First-principles data

* hexagonal GaN, Cl in an interstitial position, charge +1, no free-carrier scattering, 1e20 defects/cm³, averaged over directions: PBEsol (partly with r2SCAN force constants) + T-matrix and Boltzmann transport (remark: the same calculation in r2SCAN missed its lab check on dopants that give free carriers; the defect's scattering is probably a little low) reduction in lattice thermal conductivity at 300 K 68 %, additional thermal resistivity at 300 K 9.5 m K/kW
* 4H-SiC, La-for-C substitution, 4H polytype, hexagonal (h) C site, charge +3, La relaxed off the site, no free-carrier scattering, 1e20 defects/cm³, averaged over directions: PBEsol (partly with r2SCAN force constants) + T-matrix and Boltzmann transport (remark: the same calculation in r2SCAN missed its lab check on dopants that give free carriers; the defect's scattering is probably a little low; from a small supercell, whose images affect the defect strongly) reduction in lattice thermal conductivity at 300 K 79 %, additional thermal resistivity at 300 K 8.6 m K/kW